With LDA, we obtain for wurtzite AlN with B on 8.33% of the cation sites and La on 8.33% of the cation sites (stress-free, one quasi-random Al40B4La4N48 cell, single domain) (remark: the same calculation in r2SCAN+rVV10 missed its lab check) a piezoelectric coefficient d33 of 8.5 pm/V, a piezoelectric coefficient d31 of -3.7 pm/V, a piezoelectric coefficient d15 of -5.8 pm/V and a d33,f with in-plane substrate clamping, along c of 5.67 pm/V.
With LDA, we obtain for w-Al₀.₆₇Sc₀.₃₃N:Lu with Lu at 12.5% of cation sites (unstressed single-domain crystal, disorder represented by a single Al₂₆Sc₁₆Lu₆N₄₈ quasirandom cell) (remark: the same calculation in r2SCAN+rVV10 missed its lab check) a piezoelectric coefficient d33 of 65.9 pm/V, a piezoelectric coefficient d31 of -23.1 pm/V, a piezoelectric coefficient d15 of -1.8 pm/V and a d33,f with in-plane substrate clamping, along c of 22.72 pm/V.
With r2SCAN, we obtain for calcium-doped Hf₀.₅Zr₀.₅O₂ in the polar Pca2_1 phase, Ca on 9.38% of cation sites with compensating V_O on 4.69% of O sites (fully relaxed, one Zr₁₅Hf₁₄Ca₃O₆₁ special quasirandom structure (SQS), single-domain, x_1 along the long axis and x_3 along P, with P referenced to fluorite) (remark: not checked against measurements; the polar phase is strongly distorted; a more distorted form of the stress-free polar phase is lower; uncertain, as one strain is very soft) a piezoelectric coefficient d33 of -1.2 pm/V, a piezoelectric coefficient d31 of 16.2 pm/V, a piezoelectric coefficient d32 of -19.1 pm/V, a piezoelectric coefficient d15 of 4.0 pm/V and a piezoelectric coefficient d24 of 4.5 pm/V.
With HSE06, we obtain for polar o-ZrO₂ with 6.25% of the cations replaced by Si (fully relaxed, one Zr₃₀Si₂O₆₄ special quasirandom structure (SQS), single-domain, x_1 along the long axis and x_3 along P, with P referenced to fluorite) (remark: not checked against measurements; the polar phase is strongly distorted; uncertain, as one strain is very soft) a piezoelectric coefficient d33 of -7.7 pm/V, a piezoelectric coefficient d31 of -15.6 pm/V, a piezoelectric coefficient d32 of -0.3 pm/V, a piezoelectric coefficient d15 of -122.8 pm/V and a piezoelectric coefficient d24 of 7.8 pm/V.
Calculations on erbium-doped ZrO₂ in the polar Pca2_1 phase, Er on 6.25% of cation sites with compensating V_O on 1.56% of O sites (fully relaxed, one Zr₃₀Er₂O₆₃ special quasirandom structure (SQS), single-domain, x_1 along the long axis and x_3 along P, with P referenced to fluorite) with LDA (remark: not checked against measurements) yield a piezoelectric coefficient d33 of -3.4 pm/V, a piezoelectric coefficient d31 of 0.8 pm/V, a piezoelectric coefficient d32 of -3.4 pm/V, a piezoelectric coefficient d15 of -1.0 pm/V, a piezoelectric coefficient d24 of 9.6 pm/V and a d33,f with in-plane substrate clamping, along c of -4.32 pm/V.
Calculations on the wurtzite polymorph of Al₀.₇₅Sc₀.₂₅N with As substituting for 8.33 of every 100 anions (unstressed single-domain crystal, disorder represented by a single Al₃₆Sc₁₂N₄₄As₄ quasirandom cell) with r2SCAN (remark: the same calculation in r2SCAN+rVV10 missed its lab check) yield a piezoelectric coefficient d33 of 12.3 pm/V, a piezoelectric coefficient d31 of -4.2 pm/V, a piezoelectric coefficient d15 of -2.1 pm/V and a d33,f with in-plane substrate clamping, along c of 8.69 pm/V.
With PBEsol, we obtain for polar orthorhombic (Pca21) ZrO2 with Ta on 12.5% of the cation sites and N on 6.25% of the anion sites (stress-free, one quasi-random Zr28Ta4O60N4 cell, single domain, axis 1 the long one and 3 along the polarization as counted from fluorite) (remark: not checked against measurements) a piezoelectric coefficient d33 of -1.5 pm/V, a piezoelectric coefficient d31 of -3.2 pm/V, a piezoelectric coefficient d32 of -2.9 pm/V, a piezoelectric coefficient d15 of -4.2 pm/V, a piezoelectric coefficient d24 of 10.3 pm/V and a d33,f with in-plane substrate clamping, along c of -3.52 pm/V.
Calculations on polar orthorhombic (Pca21) HfO2 with Al on 6.25% of the cation sites and Nb on 6.25% of the cation sites (stress-free, one quasi-random Hf28Al2Nb2O64 cell, single domain, axis 1 the long one and 3 along the polarization as counted from fluorite) with HSE06 (remark: not checked against measurements) yield a piezoelectric coefficient d33 of -2.1 pm/V, a piezoelectric coefficient d31 of -10.2 pm/V, a piezoelectric coefficient d32 of -1.1 pm/V, a piezoelectric coefficient d15 of -8.8 pm/V, a piezoelectric coefficient d24 of 6.3 pm/V and a d33,f with in-plane substrate clamping, along c of -4.20 pm/V.
With r2SCAN, we obtain for polar orthorhombic (Pca21) HfO2 with Gd on 6.25% of the cation sites and compensating vacancies on 1.56% of the O sites (stress-free, one quasi-random Hf30Gd2O63 cell, single domain, axis 1 the long one and 3 along the polarization as counted from fluorite) (remark: not checked against measurements) a piezoelectric coefficient d33 of -1.8 pm/V, a piezoelectric coefficient d31 of -3.4 pm/V, a piezoelectric coefficient d32 of -1.9 pm/V, a piezoelectric coefficient d15 of -3.4 pm/V, a piezoelectric coefficient d24 of 6.5 pm/V and a d33,f with in-plane substrate clamping, along c of -3.34 pm/V.
Calculations on wurtzite-structure ZnO containing 8.33 at.% sodium and 8.33 at.% yttrium relative to total cations (unstressed single-domain crystal, disorder represented by a single Zn₄₀Na₄Y₄O₄₈ quasirandom cell) with PBEsol (remark: the same calculation in r2SCAN+rVV10 missed its lab check) yield a piezoelectric coefficient d33 of 22.0 pm/V, a piezoelectric coefficient d31 of -10.0 pm/V, a piezoelectric coefficient d15 of -15.4 pm/V and a d33,f with in-plane substrate clamping, along c of 9.69 pm/V.
Calculations on wurtzite-structure AlN containing 4.17 at.% strontium and 4.17 at.% tin relative to total cations (unstressed single-domain crystal, disorder represented by a single Al₄₄Sr₂Sn₂N₄₈ quasirandom cell) with r2SCAN (remark: the same calculation in r2SCAN+rVV10 missed its lab check) yield a piezoelectric coefficient d33 of 5.8 pm/V, a piezoelectric coefficient d31 of -2.3 pm/V, a piezoelectric coefficient d15 of -3.3 pm/V and a d33,f with in-plane substrate clamping, along c of 4.38 pm/V.
Calculations on wurtzite Al₀.₆₇Sc₀.₃₃N with substitutional Mg on 18.8% of cations, charge-compensated by N vacancies on 6.25% of the N sublattice (unstressed single-domain crystal, disorder represented by a single Al₂₃Sc₁₆Mg₉N₄₅ quasirandom cell) with r2SCAN+rVV10 (remark: this method missed its lab check) yield a piezoelectric coefficient d33 of 58.7 pm/V, a piezoelectric coefficient d31 of -18.0 pm/V, a piezoelectric coefficient d15 of -1.9 pm/V and a d33,f with in-plane substrate clamping, along c of 25.70 pm/V.
Calculations on AlN (wurtzite), B content 8.33% of all cation sites, B in alternate (0001) layers only (no external stress, supercell composition Al₄₄B₄N₄₈, one polar domain) with LDA (remark: the same calculation in r2SCAN+rVV10 missed its lab check) yield a piezoelectric coefficient d33 of 5.6 pm/V, a piezoelectric coefficient d31 of -2.3 pm/V, a piezoelectric coefficient d15 of -2.4 pm/V and a d33,f with in-plane substrate clamping, along c of 4.19 pm/V.
Calculations on wurtzite-structure GaN containing 8.33 at.% calcium and 8.33 at.% germanium relative to total cations (unstressed single-domain crystal, disorder represented by a single Ga₄₀Ca₄Ge₄N₄₈ quasirandom cell) with r2SCAN+rVV10 (remark: this method missed its lab check) yield a piezoelectric coefficient d33 of 3.5 pm/V, a piezoelectric coefficient d31 of -1.7 pm/V, a piezoelectric coefficient d15 of -4.2 pm/V and a d33,f with in-plane substrate clamping, along c of 2.42 pm/V.
Calculations on gadolinium-doped ZrO₂ in the polar Pca2_1 phase, Gd on 18.8% of cation sites with compensating V_O on 4.69% of O sites (fully relaxed, one Zr₂₆Gd₆O₆₁ special quasirandom structure (SQS), single-domain, x_1 along the long axis and x_3 along P, with P referenced to fluorite) with LDA (remark: not checked against measurements; the polar phase is strongly distorted; a more distorted form of the stress-free polar phase is lower; linear only in small strains; functionals disagree widely) yield a piezoelectric coefficient d33 of -2.4 pm/V and a d33,f with in-plane substrate clamping, along c of 0.06 pm/V.
With LDA, we obtain for ZrO₂ (polar orthorhombic, No. 29) doped with In and Ta on 3.12% and 3.12% of the cation sites respectively (fully relaxed, one Zr₃₀InTaO₆₄ special quasirandom structure (SQS), single-domain, x_1 along the long axis and x_3 along P, with P referenced to fluorite) (remark: not checked against measurements) a piezoelectric coefficient d33 of -3.4 pm/V, a piezoelectric coefficient d31 of -1.2 pm/V, a piezoelectric coefficient d32 of -2.7 pm/V, a piezoelectric coefficient d15 of -2.1 pm/V, a piezoelectric coefficient d24 of 8.9 pm/V and a d33,f with in-plane substrate clamping, along c of -4.79 pm/V.